r2SCAN with HSE06 band edges run on zinc blende GaAs, Mo incorporated on the Ga sublattice (Mo_Ga) (remark: a charge may not be stable) finished: zero-phonon energy for hole capture at a centre of charge 0 = 0.95 eV, reorganization energy for hole capture by the q = 0 defect = 0.21 eV, ⟨ħω⟩ (h⁺ capture, initial q = 0) = 21 meV, Huang–Rhys factor (lower bound) for hole capture in the 0 charge state = 9.8, classical hole capture barrier (q = 0) = 0.66 eV, luminescence band width at 300 K for capture of a hole by the defect with charge 0 = 0.25 eV